| formula | space group | system | experiment | functional | remark | result |
|---|---|---|---|---|---|---|
| cadmium sulphide | R3m | - | CdS (P63mc): thermal conductivity = 20 W/(m K) (300 K, approximate); CdS (greenockite, P63mc): thermal conductivity = 14 W/(m K) (in the basal plane) | PET-OMat-S+D3(BJ) (machine-learned potential) | - | isotropic average of the lattice thermal conductivity tensor at 300 K 10.13 W/m-K; κL perpendicular to c at 300 K 10.39 W/m-K; average κL at 300 K (isotopically pure) 10.60 W/m-K |
| Ta4WRe | P4/mmm | - | - | DFT (PBEsol) | - | V/N 16.7 Å^3/atom |
| SbNS2F6 | C2/m | under 1 GPa | - | HSE06+D3(BJ) | - | V/N 16.0 Å^3/atom |
| Fe3GaSb2 | P6/mmm | - | - | hybrid DFT (HSE06) | - | V/N 18.5 Å^3/atom |
| LuYO4 | Cm | - | - | DFT (r2SCAN) | doubtful | CBM effective mass 4.79 mₑ |
| GdCuO2 | P63/mmc | under biaxial strain of -3% in the (0001) plane | - | TASK | - | magnetization M 1.75 Bohr magnetons per atom |
| Zn2Sc6O | Fm-3m | - | - | PBEsol+U | - | DOS near EF (about ±0.2 eV) 0.809 states/eV per atom |
| LaCo2Ge2 | I4/mmm | - | - | DFT (r2SCAN) | without LO-TO splitting | highest optical phonon frequency at Γ 283 1/cm |
| Pd3InSnBi | R3 | - | - | DFT (PBEsol) | - | K0 104 GPa |
| Ca6ZrSe8 | Fm-3m | under 1 GPa | - | DFT (r2SCAN) | - | V/N 26.7 Å^3/atom |
| Hf2Si2SeS | P4mm | - | - | N12 | - | V/N 16.5 Å^3/atom |
| KNaTl2Si2 | P4mm | - | - | DFT-LDA | doubtful | DOS near EF (about ±0.2 eV) 0.244 states/eV per atom |
| Mg2Si | Fm-3m | -3.6% uniaxial strain along [001] | unstrained Mg2Si (antifluorite, Fm-3m): band gap = 0.77 eV (0 K, indirect) | r2SCANh | - | computed bandgap 0.52 eV |
| W2MoC2Si | Amm2 | - | - | DFT (PBEsol) | - | isotropic aggregate VP 6.202 km/s; polycrystalline shear wave velocity 3.219 km/s; ΘD (elastic) 468.6 K |
| Ta2ZrC3 | Immm | - | - | hybrid DFT (HSE06) | - | computed bandgap 0.00 eV |
| V2MoMn | F-43m | - | - | hybrid DFT (HSE06) | - | elastic tensor component C44 57.42 GPa; Poisson's ratio (Voigt–Reuss–Hill average) 0.345; isotropic aggregate VP 6.730 km/s; polycrystalline shear wave velocity 3.276 km/s; ΘD (elastic) 468.7 K |